First-principles data

formula & case & method & remark & result \\
\hline
amorphous InGaZnO4 (a-InGaZnO4) & In atom (bonded to 6 O; 2.97 Å from the defect) at interstitial H (charge +1; as a hydroxyl; nearest metals Zn at 2.5 Å, In at 2.6 Å, Ga at 3.0 Å, In at 3.0 Å and In at 3.2 Å) & HSE06 on r²SCAN geometries & such values missed their lab check, which had only other elements; a learned potential made the glass; includes a lasting rearrangement of the glass & QCC C_Q for In-115 -169 MHz \\
cyclo[C(CH)CHCHCHCH](ads) on Rh(211) & - & rev-vdW-DF2 & - & shortest C–Rh bond length between adsorbate and surface 2.01 Å; length of the C–H bond in the adsorbed state 1.14 Å; largest C-C bond length inside the adsorbate 1.48 Å \\
gaseous GeFBr & name: bromofluorogermylene & ωB97X-D3(BJ) & - & Hirshfeld charge of the germanium atom 0.42 e; Hirshfeld charge of the fluorine atom -0.25 e; Hirshfeld charge of the bromine atom -0.17 e \\
CO2 adsorption on isolated single-layer h-BN without a substrate & non-dissociative adsorption, θ = 0.74 nm⁻² & HSE06-D3//r²SCAN+rVV10 & not checked against measurements & binding energy to the surface (negative if bound) -0.16 eV \\